Calculated properties

[DFT (r2SCAN)] (001) LaAsF surface (Cmce, no. 64): γ_surf = 0.58 J m⁻²
[DFT-PBEsol] LiPtGa (P-3m1), (11-20) surface: WF = 4.29 eV
[DFT (r2SCAN)] Y3CN (C2/m, no. 12): shear modulus = 65 GPa, modulus of elasticity = 159 GPa
[r2SCAN, with independent particles] W2IrB2 (Pnnm): optical constant k of the film at 193 nm = 2.45, index of refraction of the film at 193 nm = 2.11, thickness needed to block 193 nm light to OD 3 = 43 nm
[r2SCAN+U] WFe3O6 (P1, no. 1) (remark: the magnetic order is undecided): maximum local magnetic moment = 3.41 μB, volume magnetization μ0M = 0.42 T, E(lowest non-FM order) − E(FM) = -25 meV per magnetic atom
[Boltzmann equation in the hybrid HSE06] ScGaB2O6 (R-3, no. 148), temperature: 300: average lattice thermal conductivity at room temperature (HSE06) = 13.6 W/(m K), lowest principal lattice thermal conductivity (LTC) at room temperature from an HSE06 phonon BTE calculation = 12.31 W/(m K), max-to-min anisotropy ratio of the phonon thermal conductivity at room temperature from HSE06 BTE calculations = 1.16, average phonon linewidth-to-frequency ratio at room temperature from the Boltzmann transport equation with HSE06 = 1.18 %, off-diagonal share of the lattice thermal conductivity at room temperature in an HSE06 BTE calculation = 2.56 %
[Boltzmann equation in r2SCAN+rVV10, with S's mass set to 55] SnPdS (P2_13, no. 198), temperature: 300, mass of: S, mass: 55.0: r2SCAN Boltzmann-transport lattice thermal conductivity κ_lat at room temperature, averaged over x, y and z, with the mass of one element artificially changed = 10.70 W/(m K), r2SCAN Boltzmann-transport lattice thermal conductivity κl along the best-conducting direction at room temperature after mass substitution on one element = 10.70 W/(m K), smallest principal component of the lattice thermal conductivity tensor at room temperature from the Boltzmann transport equation with r²SCAN and a modified mass for one element = 10.70 W/(m K), κL,max/κL,min at room temperature (r²SCAN, BTE, mass of one element modified) = 1.00, direction-averaged κL at room temperature without isotope scattering (r2SCAN phonon BTE, modified atomic mass for one element) = 11.04 W/(m K), mean relative phonon linewidth at room temperature (BTE, r2SCAN, one element's mass changed) = 0.50 %
[DFT-PBEsol] Y2GaAl5 (P4/mmm): bulk modulus B = 80 GPa
[DFT (r2SCAN)] Sc3Cu2AgSe6 (P31m, no. 157), temperature: 300: lattice thermal conductivity κL in the c direction at room temperature from the phonon BTE with the r2SCAN functional = 0.72 W/(m K)
[Boltzmann equation in r2SCAN] MgZn2O3 (Immm): ratio of coherence conductivity κc to total lattice thermal conductivity κL at room temperature (BTE with the r2SCAN functional) = 5.17 %, ratio of largest to smallest principal lattice thermal conductivity at room temperature from the phonon Boltzmann equation at the r²SCAN level = 1.16, lattice thermal conductivity along the least conductive direction at room temperature (BTE, r2SCAN) = 10.61 W/(m K), mean phonon Γ/ω at room temperature (r2SCAN BTE) = 3.79 %, directionally averaged lattice thermal conductivity κL at room temperature from the r2SCAN phonon BTE = 11.19 W/(m K), direction-averaged κL (r2SCAN, 300 K, 20 nm grains) = 3.9 W/(m K)
[DFT (r2SCAN)] InCdAu (R-3m, no. 166): V/N = 23.2 Å^3/atom
[DFT (r2SCAN)] Al3Mg2Si5 (Pm, no. 6): width of the photon-energy range with indefinite permittivity = 0.27 eV, chroma = 9, lightness in CIE L*a*b* colour space = 77, colour coordinate a* = -3, CIELAB b* = -8, smallest eigenvalue of the plasma frequency tensor = 2.22 eV
[DFT (r2SCAN)] GaVO4 (Pc): maximum thickness-extensional electromechanical coupling k_t² = 9.6 %, maximum longitudinal piezoelectric stress coefficient = 0.39 C m⁻², maximum effective transverse piezoelectric coefficient e31,f = 0.32 C m⁻², maximum piezoelectric energy-harvesting FOM (e31,f)²/(ε_0ε_r) = 2.0 GPa, max. thickness-shear k² = 11.2 %
[DFT (r2SCAN)] (10-10) ordered Ga0.25Al0.75As surface (P6_3mc, no. 186): γ_surf = 0.69 J m⁻²
[r2SCAN+rVV10] Pd2P3S (Pbcn): calculated band gap Eg = 0.71 eV
[hybrid DFT (HSE06)] HfSr2O4 (P4_2/ncm, no. 138): calculated band gap Eg = 5.42 eV